wurtzite gallium(III) nitride (P63mc, hexagonal), Fe–P complex (Fe_Ga–P_N), charge -1, spin 2, about Cs symmetry, nucleus: Ga with 3 N at 1.95 Å and 1 P at 2.20 Å, 3.75 Å from the atom with the most spin by DD-PBE0 on HSE06 geometries (remark: the isotropic part lacks core polarization) -> ⁶⁹Ga isotropic hyperfine coupling -7.95 MHz, dipolar hyperfine coupling T(⁶⁹Ga) (A∥ = A_iso + 2T) 0.23 MHz